Calculated properties

| Crystal | Symmetry | System | Theory | Remark | Solution energy of Ni under Nb-rich conditions, relative to bulk Ni [eV] | Solution energy of Ni under Al-rich conditions, relative to bulk Ni [eV] |
|---|---|---|---|---|---|---|
| NbAl3 | I4/mmm | Ni on Al's site, the lowest of the inequivalent sites, rich limits set by the pure elements or spontaneous vacancies, ignoring other compounds | r²SCAN | not checked against measurements | -0.03 | 0.61 |